Q: What does r2SCAN+rVV10 give for H2Si6CO11 (space group Cm)?
A: The net magnetic moment is 0.00 μB per atom.

Q: What does DFT-r2SCAN give for In$_4$Hf$_3$O$_{12}$ (space group R3, rhombohedral)?
A: The net magnetic moment is 0.00 μB per atom.

Q: What does DFT-r2SCAN give for TiCr2In (space group P4mm) (remark: the magnetic order is undecided)?
A: The net magnetic moment is 0.00 μB per atom.

Q: What does r2SCAN+rVV10 give for Y$_2$VTe$_5$ (space group Pbam, orthorhombic)?
A: The net magnetic moment is 0.00 μB per atom.

Task: estimate the r2SCAN+rVV10 result for BiGa2O5 (space group Pnma).
Answer: net magnetic moment 0.00 μB per atom

Task: estimate the DFT-r2SCAN result for Be$_2$AlGe$_2$N$_5$ (space group P-3m1, trigonal).
Answer: net magnetic moment 0.00 μB per atom

Task: estimate the r2SCAN+rVV10 result for Ge$_3$MoN$_4$ (space group Pmc2$_1$, orthorhombic).
Answer: net magnetic moment 0.00 μB per atom

Task: estimate the r2SCAN+U result for DyV$_8$O$_{12}$ (space group I4$_1$/amd, tetragonal) (remark: 4f moments left out).
Answer: net magnetic moment 0.00 μB per atom

Task: estimate the r2SCAN+rVV10 result for Ru$_3$S$_5$F$_2$ (space group Pc, monoclinic).
Answer: net magnetic moment 0.00 μB per atom

Task: estimate the r2SCAN+rVV10 result for CuIn$_3$Sb$_2$Te$_2$ (space group P-4m2, tetragonal).
Answer: net magnetic moment 0.00 μB per atom

Task: estimate the DFT-r2SCAN result for CrMnAlSi$_3$ (space group Amm2, orthorhombic).
Answer: net magnetic moment 0.00 μB per atom

Q: What does DFT-r2SCAN give for KSc$_3$In$_3$(NO$_2$)F$_{20}$ (space group P-1, triclinic)?
A: The net magnetic moment is 0.00 μB per atom.

Q: What does DFT-r2SCAN give for YGa$_2$ (space group P6/mmm, hexagonal)?
A: The net magnetic moment is 0.00 μB per atom.

Task: estimate the HSEsol result for Na$_4$Li$_7$Cu$_3$SiTe$_9$ (space group C222$_1$, orthorhombic).
Answer: net magnetic moment 0.00 μB per atom

Task: estimate the r2SCAN+rVV10 result for TaCoAs$_2$ (space group Pnma, orthorhombic).
Answer: net magnetic moment 0.00 μB per atom

Task: estimate the DFT-r2SCAN result for GaV$_3$Mo$_{16}$S$_{32}$ (space group P-43m, cubic).
Answer: net magnetic moment 0.19 μB per atom

Q: What does r2SCAN+rVV10 give for TaSb25Se40 (space group R3)?
A: The net magnetic moment is 0.00 μB per atom.

Q: What does r2SCAN+U give for Cu$_3$Be$_2$O$_5$ (space group P-4m2, tetragonal)?
A: The net magnetic moment is 0.00 μB per atom.

Task: estimate the r2SCAN+rVV10 result for Fe$_3$CoB$_2$ (space group Fmm2, orthorhombic).
Answer: net magnetic moment 1.39 μB per atom

Task: estimate the r2SCAN+rVV10 result for LaZnSiSb (space group P4/nmm, tetragonal).
Answer: net magnetic moment 0.00 μB per atom

Task: estimate the DFT-r2SCAN result for ThGaAl (space group P-6m2, hexagonal).
Answer: net magnetic moment 0.00 μB per atom

Q: What does DFT-HSE06 give for TiGeMoO$_6$ (space group P-42$_1$m, tetragonal)?
A: The net magnetic moment is 0.00 μB per atom.

Q: What does r2SCAN+rVV10 give for HgCd4Te5 (space group R3m)?
A: The net magnetic moment is 0.00 μB per atom.

Q: What does r2SCAN+U give for NaCaFeO$_2$F$_2$ (space group P4/nmm, tetragonal)?
A: The net magnetic moment is 0.00 μB per atom.